When monoclinic potassium dititanate (K2Ti2O5) in C2/c, no. 15 is calculated with r2SCAN+U, the ΔE_f is -2.86 eV/atom.
We ran r²SCAN on tetragonal RaB2C2 in P4/mbm, no. 127 and found that its ΔE_f is -0.19 eV/atom.